* W2ZrSe8 (P-3m1, trigonal): r2SCAN+rVV10 directional harmonic mean hole mass ⟨1/m_h*⟩⁻¹ 0.559 m_0
* GaAlZn2Au4La2 (C222, orthorhombic): DFT-r2SCAN (remark: doubtful: the k-mesh, or the interpolation on it, may be too coarse) cell parameter a 6.224 Å, unit cell dimension c 6.106 Å, min. La–1NN distance 3.341 Å
* ZnMgSiO4 (Cm, monoclinic): DFT-r2SCAN median energy of optical transitions 11.77 eV
* SrMgAuSi2 (I-4m2): DFT (LDA) E_form -0.56 eV per atom
* BeCdMg3SeTe4 (Cm, monoclinic): DFT-r2SCAN average volume per atom 30.1 Å3/atom
* Cd4STe3 (P-43m): PBE0 computed lowest direct bandgap 1.990 eV
* MgSnSi2O6 (R-3), R3 order with 75% unlike pairs: DFT-HSE06 computed band gap 3.58 eV
* Ni4IrCu2 (C2/m): DFT-r2SCAN ρ_calc 11.61 g/cc, average nearest-neighbour interatomic distance 2.482 Å, cell parameter a 10.81 Å, b-axis length 2.559 Å, unit cell dimension c 6.158 Å, ∠(a, c) of the conventional cell 111.6 deg